Calculated properties

formula, space group, case, functional, remark, result
gallium silicide GaSi₅, No. 164, -, DFT-r2SCAN, -, decomposition energy (negative if stable) 20 meV per atom; density of states at the Fermi level 0.04 per eV per atom
magnesium arsenide Mg₆As, No. 59, -, DFT-r2SCAN, -, formation energy -0.24 eV/atom
AlIrMn₂PtSi(2 0 1), No. 11, -, DFT-r2SCAN, -, E_surf 1.69 J/m^2
GdIBr, R3m, -, r2SCAN+rVV10 fit to orders, -, spin-wave bandwidth (total-energy mapping method) 74 meV; paramagnetic Curie temperature θ_p by total-energy mapping of magnetic orders 719 K; mean-field Curie temperature from energy mapping 719 K; spin-wave stiffness D from energy mapping 45 meV Å²
CdH₆O₁₂Pb₃Zn₂, No. 14, -, DD-RSH-CAM with spin-orbit coupling, -, calculated band gap 2.65 eV
magnesium aluminium oxide (MgAl₂O₄), No. 82, -, DD-r2SCANH, -, calculated band gap 8.26 eV
aluminum chromium oxide AlCr₇O₁₂, No. 146, -, r2SCAN+U, -, G-modulus 126 GPa; modulus of elasticity in tension 321 GPa
magnesium ruthenium silicide MgRu₆Si₅, No. 71, -, DFT-r2SCAN, -, formation energy -0.63 eV/atom
barium iridium oxide Ba₃IrO₆, No. 14, -, DFT-r2SCAN, -, G-modulus 24 GPa; modulus of elasticity in tension 68 GPa
CaFeO2, P-421m, -, r2SCAN+U, -, formation energy -2.35 eV/atom
Ga₂SSe₂, No. 9, -, r2SCAN+rVV10, -, exothermicity of the O₂ uptake reaction 4.86 eV per molecule; first-step gravimetric O₂ capacity 9.7 %
CrITe, No. 109, -, DFT-HSE06, -, calculated band gap 0.95 eV
intermetallic V₃In₂Sn₅, No. 38, -, DFT-r2SCAN, -, ρ 7.32 g cm⁻³; decomposition energy (negative if stable) 29 meV per atom; atomization energy per atom 3.57 eV/atom; density of states at the Fermi level 0.28 per eV per atom
intermetallic TiPtCu, No. 107, -, DFT-r2SCAN, -, formation energy -0.68 eV/atom
FeSbO4, I41md, -, a study of an altermagnet's splitting in HSE06 (with r2SCAN+U's k-mesh correction), from a coarse k-mesh, mean AM spin splitting at the HSE06 level 0.160 eV
zinc hafnium molybdenum oxide ZnHfMoO₆, No. 149, -, DFT-r2SCAN, -, formation energy -2.46 eV/atom
intermetallic MnRhCuAl₂, No. 107, -, DFT-r2SCAN, the magnetic order is undecided, net magnetic moment μ 0.00 Bohr magnetons per atom
GeH₃N₂NaO₃Rb₄, No. 15, -, "G₀W₀@r2SCAN, before the exciton", -, calculated G0W0 band gap without excitonic effects 4.61 eV
magnesium manganese tin oxide Mg₂MnSnO₆, No. 73, -, r2SCAN+U+rVV10, -, highest magnetic moment on any atom 2.70 Bohr magnetons; magnetization 0.00 T; magnetic energy difference ΔE = E_other − E_FM (lowest-energy other order) -2 meV per magnetic atom
intermetallic Pd₂HgPb, No. 225, -, DFT-r2SCAN, -, formation energy -0.20 eV/atom
MgCoTe3, P4/mmm, -, r2SCAN+rVV10, -, highest magnetic moment on any atom 1.47 Bohr magnetons; magnetization 0.16 T; absolute value of the spin polarization at E_F 3 %; magnetic energy difference ΔE = E_other − E_FM (lowest-energy other order) 43 meV per magnetic atom
potassium bismuth sulfide KBiS, No. 166, -, optB86b-vdW, -, net magnetic moment μ 0.00 Bohr magnetons per atom
Ag₂GeHgTe₄, No. 121, -, r2SCAN+rVV10, -, G-modulus 13 GPa; modulus of elasticity in tension 36 GPa
O₄SnTe, No. 33, -, r2SCAN+rVV10, -, ρ 6.81 g cm⁻³; decomposition energy (negative if stable) 126 meV per atom; atomization energy per atom 4.31 eV/atom
lithium beryllium aluminum antimonide LiBeAl₂Sb₃, No. 173, -, DFT-r2SCAN, -, formation energy -0.27 eV/atom
CsFe12Si16O48, P1, -, r2SCAN+U+rVV10, -, cell volume per atom 12.8 Å³/atom
lanthanum nickel titanium nitride La₄NiTi₂N₇, No. 131, -, DFT-PBEsol, -, incompressibility 142 GPa
intermetallic NbVMn₄, No. 216, -, DFT-r2SCAN, -, cell volume per atom 13.8 Å³/atom
intermetallic NbMoSn₂, No. 12, -, DFT-r2SCAN, -, formation energy -0.02 eV/atom
silver manganese vanadium oxide AgMnVO₄, No. 62, -, r2SCAN+U, -, highest magnetic moment on any atom 4.15 Bohr magnetons; magnetization 0.00 T; magnetic energy difference ΔE = E_other − E_FM (lowest-energy other order) -5 meV per magnetic atom
YNb2Al4, I4/mmm, (101) surface, DFT-r2SCAN, -, work function 4.50 eV
diplatinum trioxide (Pt₂O₃), No. 64, -, DFT-r2SCAN, -, cell volume per atom 11.3 Å³/atom